## stannous monofluorophosphate (SnPO₃F) (P2₁/c, monoclinic), (0 1 0) slab
r²SCAN+rVV10 results
specific surface energy: 0.18 J/m^2

## Zr₃Tc₂Zn(10-12) slab (P-3m1, trigonal)
r²SCAN results
specific surface energy: 2.11 J/m^2